Computed values

| compound | space group | theory | result |
|---|---|---|---|
| tetragonal CsRbLi2S2 | P4mm | SG4 | elastic stiffness c13 14.07 GPa; elastic stiffness c33 25.86 GPa; elastic stiffness c44 12.83 GPa; polycrystalline Poisson's ratio ν (Hill average) 0.219; polycrystalline P-wave velocity 3.502 km/s; transverse sound velocity vt of the polycrystalline aggregate 2.100 km/s |
| hexagonal TiSi2C3 | P63mc | DFT-PBEsol | elastic stiffness c13 90.83 GPa; elastic stiffness c33 419.3 GPa; elastic stiffness c44 33.35 GPa; polycrystalline Poisson's ratio ν (Hill average) 0.319; polycrystalline P-wave velocity 9.437 km/s; transverse sound velocity vt of the polycrystalline aggregate 4.868 km/s |
| rhombohedral cesium dichlorobromide | R-3m | DFT-HSE06 | elastic stiffness c13 3.52 GPa; elastic stiffness c33 26.98 GPa; elastic stiffness c44 3.61 GPa; polycrystalline Poisson's ratio ν (Hill average) 0.296; polycrystalline P-wave velocity 2.145 km/s; transverse sound velocity vt of the polycrystalline aggregate 1.155 km/s |
| tetragonal Sc2HfAg | P4/mmm | DFT-PBEsol | elastic stiffness c13 68.89 GPa; elastic stiffness c33 115.0 GPa; elastic stiffness c44 58.79 GPa; polycrystalline Poisson's ratio ν (Hill average) 0.289; polycrystalline P-wave velocity 4.310 km/s; transverse sound velocity vt of the polycrystalline aggregate 2.348 km/s |
| tetragonal ScHf2NbO8 | I-4 | DFT-PBEsol | elastic stiffness c13 84.57 GPa; elastic stiffness c33 311.4 GPa; elastic stiffness c44 22.11 GPa; polycrystalline Poisson's ratio ν (Hill average) 0.393; polycrystalline P-wave velocity 5.564 km/s; transverse sound velocity vt of the polycrystalline aggregate 2.339 km/s |
| Ta2Ti3CN4 | P-6m2 | DFT-PBEsol | elastic stiffness c13 104.1 GPa; elastic stiffness c33 786.0 GPa; elastic stiffness c44 124.4 GPa; largest on-site spin moment 0.285 μ_B; polycrystalline Poisson's ratio ν (Hill average) 0.248; polycrystalline P-wave velocity 7.537 km/s |
| BaAgAl2 | R-3m | DFT-PBEsol | elastic stiffness c13 18.35 GPa; elastic stiffness c33 70.07 GPa; elastic stiffness c44 19.18 GPa; orientationally averaged unscreened plasma frequency 4.455 eV; direction-averaged ρλ 14.14 10⁻¹⁶ Ω m²; resistivity–mean free path product in the basal plane 12.30 10⁻¹⁶ Ω m² |
| MgPt2Ga | I4/mmm | DFT-PBEsol | elastic stiffness c13 135.0 GPa; elastic stiffness c33 230.1 GPa; elastic stiffness c44 76.78 GPa; orientationally averaged unscreened plasma frequency 6.844 eV; ωp (basal plane) 5.266 eV; Drude ħω_p (c-axis component) 9.224 eV |
| NbRuMo | P3m1 | DFT-PBEsol | elastic stiffness c13 158.6 GPa; elastic stiffness c33 433.9 GPa; elastic stiffness c44 95.22 GPa; orientationally averaged unscreened plasma frequency 6.633 eV; ωp (basal plane) 6.386 eV; Drude ħω_p (c-axis component) 7.101 eV |
| rhombohedral Mg4ZnSe2Te3 | R3m | DFT-PBEsol | elastic stiffness c13 28.68 GPa; elastic stiffness c33 73.91 GPa; elastic stiffness c44 10.57 GPa; polycrystalline Poisson's ratio ν (Hill average) 0.354; polycrystalline P-wave velocity 3.857 km/s; transverse sound velocity vt of the polycrystalline aggregate 1.835 km/s |
| rhombohedral Be2HgZnS4 | R3m | DFT-PBEsol | elastic stiffness c13 50.33 GPa; elastic stiffness c33 179.1 GPa; elastic stiffness c44 33.36 GPa; polycrystalline Poisson's ratio ν (Hill average) 0.300; polycrystalline P-wave velocity 5.134 km/s; transverse sound velocity vt of the polycrystalline aggregate 2.745 km/s |
| tetragonal TiAl2Si | I4/mmm | DFT-PBEsol | elastic stiffness c13 48.13 GPa; elastic stiffness c33 241.3 GPa; elastic stiffness c44 84.04 GPa; orientationally averaged unscreened plasma frequency 3.701 eV; ωp (basal plane) 3.611 eV; Drude ħω_p (c-axis component) 3.877 eV |
| rhombohedral CaSc2ZrO6 | R-3 | DFT-r2SCAN | elastic stiffness c13 75.06 GPa; elastic stiffness c33 239.3 GPa; elastic stiffness c44 65.56 GPa; polycrystalline Poisson's ratio ν (Hill average) 0.273; polycrystalline P-wave velocity 7.876 km/s; transverse sound velocity vt of the polycrystalline aggregate 4.398 km/s |
| rhombohedral Mg2Hg2ZnS5 | R3m | DFT-PBEsol | elastic stiffness c13 43.90 GPa; elastic stiffness c33 101.4 GPa; elastic stiffness c44 15.68 GPa; polycrystalline Poisson's ratio ν (Hill average) 0.365; polycrystalline P-wave velocity 4.183 km/s; transverse sound velocity vt of the polycrystalline aggregate 1.929 km/s |
| tetragonal HfZr2Au | P4/mmm | DFT-HSE06 | elastic stiffness c13 93.87 GPa; elastic stiffness c33 162.2 GPa; elastic stiffness c44 72.81 GPa; polycrystalline Poisson's ratio ν (Hill average) 0.295; polycrystalline P-wave velocity 4.177 km/s; transverse sound velocity vt of the polycrystalline aggregate 2.252 km/s |
| tetragonal SrAg2Te2 | I4/mmm | DFT-PBEsol | elastic stiffness c13 34.46 GPa; elastic stiffness c33 96.67 GPa; elastic stiffness c44 8.73 GPa; polycrystalline Poisson's ratio ν (Hill average) 0.356; polycrystalline P-wave velocity 3.196 km/s; transverse sound velocity vt of the polycrystalline aggregate 1.510 km/s |